DFT results

r²SCAN run on C2/m β-Ga2O3 with 1.67% B substitution on the Ga sublattice (6.3×10²⁰ dopants/cm³), periodic array of neutral dopants, site beside 4 O, at the undoped r2SCAN lattice, site symmetry m, no spin-orbit coupling (remark: not checked against measurements; another form is close in energy, and other methods may prefer it) finished: ratio of doped to pristine conduction band velocity where E_F would lie with one electron per dopant, corrected for the array's zone folding = 0.99, spectral weight of the unfolded conduction band at the level corresponding to one electron per dopant = 98 %, site-projected CB weight on B (at the filling level for 1 electron/dopant) = 0.2 %, host CB weight on the substitution site before doping (at E_F for one electron per dopant) = 0.8 %
LAK on r2SCAN geometries run on In2O3 (Ia-3) with Ge on 1.56% of the In sites (4.8×10²⁰ cm⁻³), periodic array of neutral dopants, site beside 6 O, at the undoped r2SCAN lattice, site symmetry -3, no spin-orbit coupling (remark: not checked against measurements; another form is close in energy, and other methods may prefer it) finished: band velocity at E_F normalised to the undoped value after correction for band folding by the dopant array = 1, spectral weight retained by the unfolded band at E_F = 98 %, Ge band character at E_F = 1.2 %, projected weight of the undoped band on the atom to be replaced, at the Fermi surface = 1.0 %
LAK on r2SCAN geometries run on CdS:Cl (wurtzite, P6₃mc) with Cl replacing 1.39% of the S atoms (2.8×10²⁰ cm⁻³), periodic array of neutral dopants, at the undoped r2SCAN+rVV10 lattice, no spin-orbit coupling (remark: not checked against measurements) finished: band velocity at E_F normalised to the undoped value after correction for band folding by the dopant array = 0.99, spectral weight retained by the unfolded band at E_F = 98 %, Cl band character at E_F = 0.8 %, projected weight of the undoped band on the atom to be replaced, at the Fermi surface = 0.7 %
HSE06 on r2SCAN geometries run on MgZnO2 in space group Pmc2₁ doped to 1.3×10²¹ cm⁻³ with Cl on the O sublattice (3.12% of sites), ordered alloy, periodic array of neutral dopants, site beside 2 Mg and 2 Zn, at the undoped r2SCAN lattice, site symmetry m, no spin-orbit coupling (remark: not checked against measurements; another form is close in energy, and other methods may prefer it) finished: band velocity at E_F normalised to the undoped value after correction for band folding by the dopant array = 1.02, spectral weight retained by the unfolded band at E_F = 98 %, Cl band character at E_F = 1.8 %, projected weight of the undoped band on the atom to be replaced, at the Fermi surface = 2.0 %
HSE06 on r2SCAN geometries run on GaP:Te (F-43m, [Te] = 1.5×10²¹ cm⁻³, 6.25% of the P sublattice), periodic array of neutral dopants, at the undoped r2SCAN lattice, no spin-orbit coupling (remark: not checked against measurements) finished: band velocity at E_F normalised to the undoped value after correction for band folding by the dopant array = 1.03, spectral weight retained by the unfolded band at E_F = 94 %, Te band character at E_F = 3.6 %, projected weight of the undoped band on the atom to be replaced, at the Fermi surface = 2.4 %
r²SCAN run on heavily doped GaSb (F-43m) with 1.56% substitution of Ga by Be ([Be] = 2.7×10²⁰ cm⁻³), periodic array of neutral dopants, at the undoped r2SCAN+rVV10 lattice, no spin-orbit coupling (remark: not checked against measurements) finished: band velocity at E_F normalised to the undoped value after correction for band folding by the dopant array = 0.99, spectral weight retained by the unfolded band at E_F = 99 %, Be band character at E_F = 0.3 %, projected weight of the undoped band on the atom to be replaced, at the Fermi surface = 0.4 %
HSE06 on r2SCAN geometries run on MgZnO2 in space group Pmc2₁ doped to 2.6×10²¹ cm⁻³ with Nb on the Mg sublattice (12.5% of sites), ordered alloy, periodic array of neutral dopants, at the undoped r2SCAN lattice, no spin-orbit coupling (remark: not checked against measurements) finished: band velocity at E_F normalised to the undoped value after correction for band folding by the dopant array = 1.02, spectral weight retained by the unfolded band at E_F = 96 %, Nb band character at E_F = 2.6 %, projected weight of the undoped band on the atom to be replaced, at the Fermi surface = 1.1 %
HSE06 on r2SCAN geometries run on heavily doped InP (F-43m) with 3.12% substitution of In by Sc ([Sc] = 6.1×10²⁰ cm⁻³), periodic array of neutral dopants, at the undoped r2SCAN+rVV10 lattice, no spin-orbit coupling (remark: not checked against measurements) finished: ratio of doped to pristine conduction band velocity where E_F would lie with one electron per dopant, corrected for the array's zone folding = 0.89, spectral weight of the unfolded conduction band at the level corresponding to one electron per dopant = 85 %, site-projected CB weight on Sc (at the filling level for 1 electron/dopant) = 11 %, host CB weight on the substitution site before doping (at E_F for one electron per dopant) = 1.8 %